First-principles data

bare Cu(110), ordered monolayer of the thiol C6H6S (R-SH → RS* + ½ H2, R = phenyl) by BEEF-vdW on rev-vdW-DF2 geometries (remark: this kind of calculation missed its lab check; without the metal adatoms that real thiolates bind; at one density or more, a ring has leant over, and binds through its carbons) => SAM packing density with the lowest energy per adsorbate (3.19 vs 3.72 vs 4.46) 4.46 molecules/nm²
pristine (111) facet of Ni, ordered monolayer of the carboxylic acid C12H25NO2 (R-COOH → RCOO* + ½ H2, R = 11-aminoundecyl), coverage 4.81 molecules nm⁻², 1 per surface cell by rev-vdW-DF2 (remark: not checked against measurements; uncertain by about 0.2 μB) => change in the ferromagnetic slab's spin magnetic moment on monolayer formation 0.2 μB per molecule
AlSb (F-43m) with Mg on 3.12% of the Al sites (5.4×10²⁰ cm⁻³), periodic array of neutral dopants, at the undoped r2SCAN+rVV10 lattice, no spin-orbit coupling by TASK on r2SCAN geometries (remark: not checked against measurements) => hole Fermi energy (E_v − E_F) with the acceptors replaced by host atoms and their holes compensated by jellium 0.181 eV
bare InP(110), F atom (bonded to C; one of 6 alike) of intact adsorbed hexafluoroacetylacetone (enol), coverage 0.68 per nm² by HSE06 ΔSCF on r2SCAN+rVV10 geometries (remark: its lab check passed, but had no case like this) => BE(F 1s) relative to E_vac of the surface prior to adsorption (single-line experimental calibration) 692.60 eV
4H-silicon carbide, O_C-S_C complex, 4H polytype, +2 charge state, C site with 4 Si neighbors at 1.89 Å by r2SCAN meta-GGA (remark: such values missed their lab check) => initial-state C 1s core-level shift (CLS) in binding energy vs. pristine bulk, mean over 2 atoms 2.6 Å from the defect centre 0.82 eV, initial-state C 1s core-level shift (CLS) in binding energy vs. pristine bulk, mean over 2 atoms 2.9 Å from the defect centre 0.90 eV, C 1s XPS binding energy shift from the pristine host (initial-state approximation, one atom 3.4 Å away from the defect center) 0.99 eV, C 1s XPS binding energy shift from the pristine host (initial-state approximation, one atom 3.5 Å away from the defect center) 1.01 eV, initial-state C 1s core-level shift (CLS) in binding energy vs. pristine bulk, mean over 2 atoms 4.0 Å from the defect centre 0.70 eV
beta-Ga2O3 (space group C2/m), Ca on Ga's site next to a vacancy of Ga, charge -1, spin 1/2, on the Ga site with 4 O at a mean 1.84 Å and the Ga site with 6 O at a mean 2.00 Å, about C1 symmetry, nucleus: Ga with 5 O at 1.87 to 2.05 Å, 3.85 Å from the atom with the most spin by HSE06 hybrid DFT => C_Q(⁶⁹Ga) 30.3 MHz, η_EFG 0.34, spin-up minus spin-down electron count in the atom's Voronoi cell 0.001 electrons, atomic d spin population ρ_d (PAW sphere) 0.001 electrons
HfO2 (space group Pca21), Si on Hf's site next to Ta on Hf's site, charge +1, C1 symmetry, local vibrational mode: the highest of 3 by r2SCAN meta-GGA (remark: its lab check passed, but had no case like this; the structure may be metastable in r2SCAN) => change in harmonic wavenumber when the defect's silicon-28 atom is replaced by silicon-30 -9.4 cm⁻¹, harmonic isotopic shift on replacing ¹⁶O with ¹⁸O at a site 1.67 Å from the defect's Si -30.0 cm⁻¹
amorphous indium gallium zinc oxide with an atomic ratio of In:Ga:Zn = 2:1:2, Zn atom (bonded to 4 O; 3.38 Å from the defect) at an O vacancy (charge +2; the missing O was bonded to 2 In and 1 Ga; nearest metals Ga at 2.0 Å, In at 2.4 Å, In at 2.4 Å, Zn at 3.1 Å and Ga at 3.3 Å) by r2SCAN meta-GGA (remark: such values missed their lab check; a learned potential made the glass) => ⁶⁷Zn NQCC (C_Q) -22.5 MHz, quadrupolar asymmetry 0.53
amorphous SiO2 with a surface OH density of 4.1 nm⁻², band of the Si-O stretch of OH bonded to Si (the lower in wavenumber of 2 such; one mode per cell) at the reacting site after the step O-H* + SiMe3(NMe2) → O-SiMe2(NMe2)* + CH4, cell area 1.5 nm² by rev-vdW-DF2 (remark: one small patch, and a learned potential made the glass; the product may have lower forms) => avg. bond length (stretching bonds) 1.638 angstrom
zinc telluride, v_Zn-v_Zn complex, ground-state structure at each charge state q by r2SCAN meta-GGA (remark: the pair may not be bound; not checked against measurements) => lowest eigenvalue of the elastic dipole tensor in charge state -4, with the Fermi level at the VBM (positive for lattice expansion) -8.9 eV, intermediate principal value of the elastic dipole tensor (positive = expansive) for charge state -4, Fermi level at the VBM -7.9 eV, largest principal elastic dipole component, q = -4, Fermi level referenced to and set at the VBM (positive sign for lattice dilation) -7.7 eV
gallium zinc oxide (amorphous, 5 Ga per 1 Zn), O atom (of a hydroxyl; neighbours Ga at 1.92 Å (which has 5 O), Ga at 1.95 Å (4 O); H at 0.989 Å; 0.99 Å from the defect) at interstitial H (charge +1; as a hydroxyl; nearest metals Ga at 2.4 Å, Ga at 2.4 Å, Ga at 2.4 Å, Ga at 2.5 Å and Ga at 2.9 Å) by HSE06 ΔSCF on r2SCAN geometries (remark: a learned potential made the glass; without the cell's charged background, about 0.2 eV higher per unit of positive charge) => O 1s binding energy relative to the average for oxygen in the defect-free film 1.66 eV
a Ga vacancy near the interface of SiO2 on the polar faces of Al0.25Ga0.75N, 3.9 Å into the Al0.25Ga0.75N from interface 2, the N face, (000-1), of Al0.25Ga0.75N against SiO2, at a site bonded to 4 N by TASK (remark: one site in one model; a metastable level in HSE06; a broken-symmetry spin state; the same calculation in HSE06 missed its lab check) => defect transition level (+1/0) above E_V of Al0.25Ga0.75N 0.30 eV
Ir(111) slab with a p(2×2) array of O adatoms in threefold fcc positions (¼ monolayer), Si atom (bonded to O and 3 C) of intact adsorbed SiMe3(OH), adsorbed at a surface density of 0.98 × 10¹⁴ per cm² by r2SCAN ΔSCF on r2SCAN+rVV10 geometries (remark: its lab check passed, but had no case like this) => Si 2p3/2 binding energy (referenced to the Fermi level, calibrated to one measured line) 100.79 eV
Al2O3/GaSb(001) stack (Ga-terminated substrate), O atom (bonded to 2 Al at 1.69 Å with an angle of 123°; 2.5 Å into the amorphous Al2O3 from the interface) in a stack by r2SCAN ΔSCF on HSE06 geometries (remark: atoms' shifts narrowly missed their lab check; one small model of the interface) => O 1s binding energy shift relative to the average inside the amorphous Al2O3 -2.00 eV
gas-phase dissociation LaEt2(OH)⁺ (rearranged) → LaEt(OH)⁺ (rearranged) + C2H5 by ωB97M-V//ωB97X-D3(BJ) (remark: not checked against measurements) => dissociation energy at 0 K 0.75 eV
amorphous Ga-Zn oxide (Ga:Zn = 1:2), Ga atom (bonded to 4 O; 3.55 Å from the defect) at an O vacancy holding one H (charge -1; as H on metal; the missing O was bonded to 1 Ga and 3 Zn; nearest metals Ga at 1.7 Å, Zn at 1.9 Å, Zn at 2.1 Å, Zn at 2.3 Å and Ga at 3.5 Å) by r2SCAN meta-GGA (remark: such values missed their lab check; a learned potential made the glass; metals trap two of the electrons, and in HSE06 such forms are almost never as stable as charge +1) => nuclear quadrupole coupling constant C_Q of ⁷¹Ga -4.1 MHz, quadrupolar asymmetry 0.40
reaction Rh(EtCp)* + O* → Rh(cyclo[C(CHCH3)CHCHCHCH])* + OH* on Rh(100) by harmonic transition-state theory on RPBE//rev-vdW-DF2 (remark: the barrier may be too low, as DFT didn't follow the whole path) => 200 °C forward rate constant per site at unit coverages, log10(k/s⁻¹) 3.7, 300 °C forward rate constant per site at unit coverages, log10(k/s⁻¹) 5.3, 400 °C forward rate constant per site at unit coverages, log10(k/s⁻¹) 6.4
first transition state in aqueous cleavage of the Si-N bond of Si(NH2)(OH)2-N(SiH3)2 (cluster model of silicon nitride) by HF with HCl, 3 further explicit waters, etchant at 1 mol/L, its parts already together, associative path; at this point: Si-F forms by ωB97M-V/SMD//B3LYP-D4 => WBI(Si–N_leaving) 0.77, IAO-derived charge of the silicon center 1.86 e, IAO charge on the leaving N -1.34 e, Wiberg bond order (WBO) of the forming silicon–fluorine bond 0.12
step Al(N,N'-dimethylacetamidinate)(C2H5)2* → Al(C2H5)2* + N,N'-dimethylacetamidinate* on Al-terminated Ni2Al3(10-11), Me-amd: N,N'-dimethylacetamidinate by harmonic transition-state theory on r2SCAN+rVV10//rev-vdW-DF2 (remark: the same calculation in rev-vdW-DF2 missed its lab check on barriers) => base-10 logarithm of the forward reaction rate constant in s⁻¹ at 200 °C 3.5, base-10 logarithm of the forward reaction rate constant in s⁻¹ at 300 °C 5.3, base-10 logarithm of the forward reaction rate constant in s⁻¹ at 400 °C 6.6, 300 °C reverse rate constant per site at unit coverages, log10(k/s⁻¹) 0.4, log10 of the reactive sticking probability at 300 °C 0.0
O_i close to the Si(001)–Si2N2O boundary, 1.8 Å into Si, measured from interface 2, 2 Si bonds (q = 0), 2 Si bonds (q = -2) by HISS (remark: one site in one model; a metastable level in HSE06; the same calculation in HSE06 missed its lab check) => thermodynamic transition level ε(-1/-2) relative to the Si valence band maximum 0.90 eV
CuAu-I ordered InGaAs2, C_As-H_i complex, In and Ga in alternate (001) planes (the real alloy is mostly random), charge 0, Cs symmetry, local vibrational mode: the 2nd highest of 6, a bend or wag of H across its bond to C by r2SCAN meta-GGA (remark: the structure may be metastable in r2SCAN) => ¹²C→¹³C isotope shift of the harmonic frequency for the defect's C atom -3.9 cm⁻¹
WC (space group P-6m2), WC-type structure, in tension along [0001], other stresses relaxed by r2SCAN meta-GGA (remark: past the first instability in r2SCAN) => true tensile stress at 15% strain 93.6 GPa, true tensile stress at 17.5% strain 101.4 GPa, true tensile stress at 20% strain 106.8 GPa, true tensile stress at 22.5% strain 110.0 GPa, true tensile stress at 25% strain 111.4 GPa, true tensile stress at 27.5% strain 111.9 GPa
TiN (space group Fm-3m), interstitial C, most stable site, C taken from diamond by RPBE on rescaled r2SCAN geometries (remark: not checked against measurements) => heat of solution without zero-point correction 5.29 eV
SiH2(NHtBu)2 adsorbed on bare rutile TiO2(110), molecular adsorption, coverage 0.65 nm⁻² by ωB97M-V//r2SCAN+rVV10 (remark: not checked against measurements; depends on the slab's thickness; at best metastable, as a reacted form is lower in r2SCAN+rVV10) => adsorbate binding energy E_b (more negative = stronger binding) -2.19 eV
α-aluminum oxide (space group R-3c), Y_Al-Y_Al complex, ground-state structure at each charge state q by HSE06 hybrid DFT (remark: not checked against measurements) => relaxation volume at charge -1, Fermi level at the top of the valence band 28.9 Å^3, relaxation volume in charge state -1 with the Fermi level at the conduction band minimum 20.7 Å^3
pristine tungsten (110) substrate, C atom (in C5H4; bonded to H and 2 C, and to W of the surface; one of 2 alike) of the adsorbed product of the step C5H5* → C5H4* + H* (earlier: Cp is adsorbed alone), adsorbed at a surface density of 0.88 × 10¹⁴ per cm² by RPBE ΔSCF on r2SCAN+rVV10 geometries (remark: its lab check passed, but had no case like this; the product may have lower forms) => C 1s binding energy (referenced to the Fermi level, calibrated to one measured line) 284.72 eV
Si monovacancy near the interface between Si3N4 and Si(111), 0.7 Å into Si from interface 1, site bonded to 1 N and 3 Si by r2SCAN meta-GGA (remark: one site in one model; a nearby site is lower; a lower state of another sort isn't counted; the same calculation in HSE06 missed its lab check) => effective U for charge state -1 0.48 eV
fluorinated ZnO(10-10) in the wurtzite structure, 11.9×10¹⁴ F/cm², ligand transfer F* + SiF2Cl2 → Cl* + SiF3Cl, which hands Cl to a top Zn atom (originally bonded to 4 F and 1 O), 1.34 nm² surface cell by transition-state theory on HSE06-D3(BJ)//r2SCAN+rVV10 (remark: r2SCAN+rVV10 missed its lab check on barriers; the surface is metastable, as it has a lower form) => log10 of the rate in s⁻¹ at which a free site reacts over the barrier with the gas at 1 Torr, 150 °C 0.2, log10 of the rate in s⁻¹ at which a free site reacts over the barrier with the gas at 1 Torr, 250 °C 0.3, log10 of the rate in s⁻¹ at which a free site reacts over the barrier with the gas at 1 Torr, 350 °C 0.4, log10 k_ads→TS (s⁻¹) at 150 °C, adsorbed state as reactant 6.6, log10 k_ads→TS (s⁻¹) at 250 °C, adsorbed state as reactant 7.6, log10 k_ads→TS (s⁻¹) at 350 °C, adsorbed state as reactant 8.2
interstitial O near the interface of SiO2 on Si0.75Ge0.25(110) strained to Si, depth 0.3 Å in Si0.75Ge0.25 (interface 1), 2-fold Si coordination for q = 0, 2-fold for q = -2 by HSE06 hybrid DFT (remark: one site in one model; one charge is only metastable; this method missed its lab check) => defect transition level (0/-2) above E_V of Si0.75Ge0.25 2.44 eV, (0/-2) charge transition level below the CBM of Si0.75Ge0.25 -1.54 eV, (0/-2) charge transition level above the VBM of amorphous SiO2 6.25 eV, E_c − E(0/-2), amorphous SiO2 1.22 eV
SnF4(001), reaction Sn* + 4 F* + Htfac(g) → Sn vacancy + SnF3(tfac)(g) + HF(g) (tfac = trifluoroacetylacetonate) at a top Sn atom (originally bonded to 6 F), 1.65 nm² surface cell by ωB97M-V//r2SCAN+rVV10 (remark: r2SCAN+rVV10 missed its lab check on which materials etch) => overall reaction energy per removed atom 3.95 eV
InF3(01-12), reaction In* + 3 F* + 2 H2O(g) → In vacancy + InF(OH)2(g) + 2 HF(g) at a top In atom (originally bonded to 6 F), 1.17 nm² surface cell by RPBE//r2SCAN+rVV10 (remark: r2SCAN+rVV10 missed its lab check on which materials etch) => overall reaction energy per removed atom 3.85 eV
Ru(dmbd)(CO)2 adsorbed on Al/Ru-terminated RuAl(110), dmbd: 2,3-dimethylbutadiene by r2SCAN+rVV10//rev-vdW-DF2 (remark: the same calculation in rev-vdW-DF2 missed its lab check; the slab's lower magnetic state isn't used) => E_form using solid Ru and CH4, H2O and H2 gases as references 7.01 eV